Ba4SrSn3O12 (Im-3m), neutral H interstitial, 40-atom cell / DFT (LDA) / N(E) within ~0.4 eV of EF 0.705 states/eV per atom
ordered Ba1.5Sr0.5CuSi2O7 (Cm, no. 8) / AM05+U (remark: doubtful: it includes the strain energy of another functional's geometry) / E_mix (ref. Ba2CuSi2O7 and Sr2CuSi2O7, both P-421m) 0.020 meV per atom
Sr2Cu2CoO2Se2 (I4/mmm), Mn substituting for Cu, 1 in 8 / DFT-HSE06 / total magnetic moment per cell 16 μB / max. atomic spin moment ms 4.197 μB
KAg2AlF6 (R-3), Ca substituting for K, 1 in 4 / DFT-HSE06 (remark: doubtful: it includes the strain energy of another functional's geometry) / ΔE_sub -1.28 eV
Al2TaTi (P4/mmm, no. 123), zinc dopant on an aluminum site (ZnAl), sublattice concentration 1/16 / r2SCAN+SOC / N(E) within ~0.4 eV of EF 0.569 states/eV per atom
Cu2Pt2Co (R3m, no. 160) / DFT-PBEsol / transverse elastic wave velocity in the polycrystal 2.470 km/s / Debye characteristic temperature from elastic data 350.9 K
Sc2S (P4/nmm), (100) surface, 10.8 Å film / DFT-HSE06 (remark: doubtful: it includes the strain energy of another functional's geometry) / surface energy per unit area 1.17 J m-2
ordered Hf0.5Zr0.5S0.5Se1.5 (Cm, no. 8), nanosheet, 3-layer / mBEEF (remark: doubtful) / E_vac − E_CBM 5.33 eV
Al3WMo2O12 (C2/m, no. 12) / DFT-r2SCAN (remark: doubtful: the cells may differ in a second way, such as a distortion that only some of them made, so their differences needn't come from the stated change) / N(E) within ~0.4 eV of EF 0.153 states/eV per atom / E_mix (ref. WAlO4 and MoAlO4, both Cmmm) -39.38 meV per atom
Ga4Ca3Si2, film, in (110) orientation,, approximately 8 Å thick, indexed in the ordered unit cell, with Li on the outermost Ca sites / vdW-DF-C09 / WF 3.82 eV
HgGa2Po4 (I-42m), (101) surface, 5.5 Å film / DFT-r2SCAN / computed E_gap 1.27 eV
W2AgYO8 (C2/m, no. 12), neutral oxygen monovacancy (VO) (site 3 of 5), cell size N_atoms = 24 / DFT-HSE06 / computed E_LUMO − E_HOMO 2.168 eV
Sc4Ag2HgAl (C2/m) / DFT (LDA) / N(E) within ~0.4 eV of EF 0.937 states/eV per atom
GaCu2CaGe (Imm2, no. 44) / DFT (LDA) / N(E) within ~0.2 eV of EF 0.393 states/eV per atom
Zr2Rh2Ag (P4/mbm), (100) surface, 7.5 Å film / SCAN+rVV10 / computed E_gap 0.00 eV
Al2AuPtCa (P4/nmm, no. 129), neutral aluminum self-interstitial (Al_i), relative to the pure elements, supercell of 30 atoms / DFT-PBEsol (remark: doubtful: a label or description may not fit the structure that was computed) / E_form 1.09 eV
Sn2VMoS8 (P3m1, no. 156), bromine dopant on a sulfur site (Br_S) (site 2 of 8), sublattice concentration 1/32 / r2SCAN+D3(BJ) (remark: doubtful: the average over energy may be far from the value at the Fermi level itself, and can even change the other way) / spin polarization near EF 24.32 %
AlIrRuTi, film, in (110) orientation,, ca. 11 Å thick / DFT-PBEsol / lattice parameter a 4.268 angstrom / length of lattice vector b 6.037 angstrom / average distance from each atom to its closest neighbor 2.557 angstrom / distance between the outermost atomic planes 8.785 angstrom
Zn3Cs2S4 (Ibam, no. 72) / DFT-HSE06 / computed largest gap near EF 3.990 eV / computed E_LUMO − E_HOMO 3.990 eV
Au8V (I4/mmm, no. 139), (110) face, 18.5 Å thick film / DFT-r2SCAN (remark: not the ground state) / average distance from each atom to its closest neighbor 2.839 angstrom / height difference between the highest and lowest nuclei in the film 16.60 angstrom / shortest interatomic distance 2.800 angstrom
InCu2Mg (Fm-3m, no. 225), (110) face, 4.4 Å thick film / DFT-PBEsol / surface energy per unit area 0.94 J m-2
WAl2O6 (P42/mnm, no. 136), tantalum dopant on a tungsten site (TaW), sublattice concentration 1/4 / DFT-r2SCAN (remark: doubtful) / ΔE_sub -0.67 eV
NiVSi (P3m1, no. 156), tin dopant on a silicon site (Sn_Si) (next to 4 Ni and 6 V), sublattice concentration 1/12 / N12 (remark: doubtful: it includes the strain energy of another functional's geometry) / ΔE_sub 1.25 eV
cubic perovskite potassium copper fluoride, neutral fluorine monovacancy (VF), relative to the pure elements, supercell of 40 atoms / rev-vdW-DF2 (remark: doubtful: it includes the strain energy of another functional's geometry) / E_form 3.12 eV